Calculated properties

Experiment gives Mg0.5Zn0.5O (alloy) a band gap of 4.5 eV (film).
Task: estimate the HSEsol result for ordered Mg0.5Zn0.5O in R-3m (biaxial ε_∥ = -3% in (0001) ∥ {111}_cubic).
Answer: calculated widest gap near the Fermi level 4.557 eV and calculated gap between filled and empty levels 4.557 eV